With RPBE on r2SCAN geometries, we obtain for Ca migration by the vacancy mechanism in Pd2Si (space group P-62m) (on Pd's site, paired with a vacancy of Pd) (remark: not checked against measurements; activation energies built on it missed their lab check) an in-plane migration barrier, (001) plane of 1.01 eV, an upper bound on the migration barrier for three-dimensional diffusion of 2.12 eV and a highest saddle-point energy for solute jumps, relative to the most stable solute–vacancy pair of 0.39 eV.
Calculations on vacancy-assisted Au migration in OsAl (space group Pm-3m, #221) (substitutional on the Os site, paired with V_Os) with RPBE on r2SCAN geometries (remark: not checked against measurements; an upper bound; activation energies built on it missed their lab check) yield a barrier to long-range 3D migration of 2.97 eV and a highest saddle-point energy for solute jumps, relative to the most stable solute–vacancy pair of 2.00 eV.
Calculations on vacancy-assisted Bi migration in TiC (space group Fm-3m, #225) (substitutional on the Ti site, paired with V_Ti) with r2SCAN (remark: not checked against measurements; a lower path may be missing; activation energies built on it missed their lab check) yield a barrier to long-range 3D migration of 5.63 eV and a highest saddle-point energy for solute jumps, relative to the most stable solute–vacancy pair of 5.63 eV.
With RPBE on r2SCAN geometries, we obtain for Pt interstitial migration in RuSi (space group Pm-3m, #221) (remark: not checked against measurements) a barrier to long-range 3D migration of 0.50 eV, a highest saddle-point energy along the Pt diffusion path relative to bulk Pt of 7.57 eV, an E_int − E_min, with E_int for the true interstitial and E_min for the lowest-energy form, on a host site of 0.29 eV and an interstitial migration energy E_m along a path that never takes a substitutional site of 0.21 eV.
With RPBE on r2SCAN geometries, we obtain for vacancy-assisted K migration in NiSi (space group Pnma, #62) (Si-substitutional, in a pair with V_Si, axes chosen so that c > a > b) (remark: not checked against measurements; an upper bound; activation energies built on it missed their lab check) a migration energy along [010] of 1.07 eV, an upper bound on the migration barrier for three-dimensional diffusion of 2.12 eV and a highest saddle-point energy for solute jumps, relative to the most stable solute–vacancy pair of 0.35 eV.
With RPBE on r2SCAN geometries, we obtain for vacancy-assisted Hf migration in Ta2N (space group P-31m, #162) (substitutional on the Ta site, paired with V_Ta) (remark: not checked against measurements; activation energies built on it missed their lab check) an in-plane migration barrier, (001) plane of 3.49 eV, an upper bound on the migration barrier for three-dimensional diffusion of 4.20 eV and a highest saddle-point energy for solute jumps, relative to the most stable solute–vacancy pair of 3.48 eV.
With RPBE on r2SCAN geometries, we obtain for Pt interstitial migration in Mo2N (space group I41/amd, #141) (remark: not checked against measurements; the host's order may not be its lowest; the perfect host can distort, which makes this less sure; a lower, disordered structure isn't counted) a barrier to long-range 3D migration of 2.06 eV and a highest saddle-point energy along the Pt diffusion path relative to bulk Pt of 6.03 eV.
Calculations on K migration by the vacancy mechanism in Mo3Al (space group Pm-3n) (on Mo's site, paired with a vacancy of Mo) with r2SCAN (remark: not checked against measurements; activation energies built on it missed their lab check) yield a migration energy along [010] of 4.83 eV, an upper bound on the migration barrier for three-dimensional diffusion of 5.46 eV and a highest saddle-point energy for solute jumps, relative to the most stable solute–vacancy pair of 4.83 eV.
Calculations on vacancy-assisted Ir migration in V2N (space group P-31m, #162) (on the V sublattice, in a pair with one V vacancy) with RPBE on r2SCAN geometries (remark: not checked against measurements; activation energies built on it missed their lab check) yield an in-plane migration barrier, (001) plane of 2.54 eV, an upper bound on the migration barrier for three-dimensional diffusion of 3.19 eV and a highest saddle-point energy for solute jumps, relative to the most stable solute–vacancy pair of 1.93 eV.
Calculations on Cr interstitial migration in Ti5Si3 (space group P63/mcm, #193) with RPBE on r2SCAN geometries (remark: not checked against measurements; too small to resolve in some methods) yield a migration energy along [001] of 0.12 eV and a barrier to long-range 3D migration of 1.94 eV.
With r2SCAN, we obtain for Y migration by the vacancy mechanism in Ti2N (space group P42/mnm) (on Ti's site, paired with a vacancy of Ti) (remark: not checked against measurements; activation energies built on it missed their lab check) a migration energy along [001] of 2.47 eV, an upper bound on the migration barrier for three-dimensional diffusion of 2.60 eV and a highest saddle-point energy for solute jumps, relative to the most stable solute–vacancy pair of 1.05 eV.
With RPBE on r2SCAN geometries, we obtain for Ge interstitial migration in HfC (space group Fm-3m, #225) (remark: not checked against measurements) a barrier to long-range 3D migration of 2.93 eV, a highest saddle-point energy along the Ge diffusion path relative to bulk Ge of 9.49 eV, an E_int − E_min, with E_int for the true interstitial and E_min for the lowest-energy form, on a host site of 1.14 eV and an interstitial migration energy E_m along a path that never takes a substitutional site of 1.80 eV.
With optB86b-vdW on r2SCAN geometries, we obtain for Be migration by the vacancy mechanism in ScAl (space group Pm-3m) (on Sc's site, paired with a vacancy of Sc) (remark: not checked against measurements; the whole cell distorts, so it may depend on the cell's size; an upper bound; activation energies built on it missed their lab check) a barrier to long-range 3D migration of 1.55 eV and a highest saddle-point energy for solute jumps, relative to the most stable solute–vacancy pair of 1.27 eV.
With optB86b-vdW on r2SCAN geometries, we obtain for Os interstitial migration in TiSi2 (space group Cmcm, #63) (a < c < b) (remark: not checked against measurements) a migration energy along [100] of 3.24 eV, an upper bound on E_m for in-plane migration in (010) of 3.39 eV, an upper bound on the migration barrier for three-dimensional diffusion of 4.50 eV and a highest saddle-point energy along the Os diffusion path relative to bulk Os of 4.93 eV.
Calculations on vacancy-assisted Bi migration in IrSi (space group Pnma, #62) (Si-substitutional, in a pair with V_Si, axes chosen so that c > a > b) with optB86b-vdW on r2SCAN geometries (remark: not checked against measurements; an upper bound; activation energies built on it missed their lab check) yield a migration energy along [010] of 1.55 eV, an upper bound on the migration barrier for three-dimensional diffusion of 3.18 eV and a highest saddle-point energy for solute jumps, relative to the most stable solute–vacancy pair of 1.02 eV.
With optB86b-vdW on r2SCAN geometries, we obtain for vacancy-assisted Cd migration in MoN (space group Pnma, #62) (replacing molybdenum, paired with a molybdenum vacancy, with b < c < a) (remark: not checked against measurements; the perfect host can distort, which makes this less sure; a structure wasn't relaxed in its final electronic state; activation energies built on it missed their lab check) a migration energy along [010] of 3.29 eV, an upper bound on E_m for in-plane migration in (100) of 3.41 eV, an upper bound on the migration barrier for three-dimensional diffusion of 3.72 eV and a highest saddle-point energy for solute jumps, relative to the most stable solute–vacancy pair of 0.36 eV.
With optB86b-vdW on r2SCAN geometries, we obtain for vacancy-assisted Pt migration in Mo2C (space group Pbcn, #60) (on the Mo site, paired with a V_Mo, axes a < c < b) (remark: not checked against measurements; activation energies built on it missed their lab check) a migration energy along [001] of 2.77 eV, an upper bound on E_m for in-plane migration in (010) of 2.78 eV, an upper bound on the migration barrier for three-dimensional diffusion of 2.88 eV and a highest saddle-point energy for solute jumps, relative to the most stable solute–vacancy pair of 2.14 eV.
Calculations on diffusion of the interstitial H along the Σ19 (331)[1-10] symmetric tilt grain boundary in diamond-cubic Si (charge -1) with HSE06 (remark: not checked against measurements; no finite-size charge correction) yield a migration barrier along [1-10] of 0.22 eV.
Calculations on Rh interstitial migration in TiN (space group Fm-3m, #225) with RPBE on r2SCAN geometries (remark: not checked against measurements) yield a barrier to long-range 3D migration of 0.51 eV and a highest saddle-point energy along the Rh diffusion path relative to bulk Rh of 9.33 eV.
Calculations on vacancy-assisted K migration in Ru2Al3 (space group I4/mmm, #139) (substitutional on the Ru site, paired with V_Ru) with optB86b-vdW on r2SCAN geometries (remark: not checked against measurements; activation energies built on it missed their lab check) yield an in-plane migration barrier, (001) plane of 4.09 eV, an upper bound on the migration barrier for three-dimensional diffusion of 7.99 eV and a highest saddle-point energy for solute jumps, relative to the most stable solute–vacancy pair of 4.09 eV.
With optB86b-vdW on r2SCAN geometries, we obtain for vacancy-assisted Pd migration in HfN (space group Fm-3m, #225) (substitutional on the Hf site, paired with V_Hf) (remark: not checked against measurements; activation energies built on it missed their lab check) a barrier to long-range 3D migration of 3.08 eV and a highest saddle-point energy for solute jumps, relative to the most stable solute–vacancy pair of 0.31 eV.
Calculations on vacancy-assisted Fe migration in Ni2Si (space group Pnma, #62) (Ni-substitutional, in a pair with V_Ni, axes chosen so that c > a > b) with r2SCAN (remark: not checked against measurements; activation energies built on it missed their lab check) yield a migration energy along [010] of 1.31 eV, an upper bound on E_m for in-plane migration in (100) of 1.42 eV, an upper bound on the migration barrier for three-dimensional diffusion of 1.75 eV and a highest saddle-point energy for solute jumps, relative to the most stable solute–vacancy pair of 1.18 eV.
With r2SCAN, we obtain for diffusion of the pair of substitutional B and a vacancy on Si sites along the Σ11 (113)[1-10] symmetric tilt grain boundary in fluorite CoSi2 (remark: not checked against measurements; a lower path may exist) a migration barrier along [1-10] of 2.12 eV, a migration barrier along [33-2] of 2.81 eV, a lowest-direction migration energy relative to bulk of 0.71 eV and a migration barrier in the easiest direction minus the bulk's, plus the segregation energy of -1.59 eV.
Calculations on diffusion of the pair of substitutional Si and a vacancy on Ta sites along the (10-13) twin boundary in WC-type TaN with PBEsol (remark: not checked against measurements) yield a migration barrier along [1-210] of 2.51 eV and a migration barrier along [30-3-2] of 6.30 eV.